{"formula": "second transition state in the aqueous cleavage of the Si-Si bond of SiF3-SiH3 (a cluster model of silicon) by F⁻", "case": "3 further explicit waters, etchant at 1 mol/L, associative path; at this point: Si-O forms", "xc": "ωB97M-V/SMD//B3LYP-D4", "WBI(Si–Si_leaving)": 0.88, "IAO-derived charge of the silicon center [e]": 1.68, "IAO partial charge of the leaving silicon atom [e]": 0.26, "WBI of the forming Si–O bond": 0.11}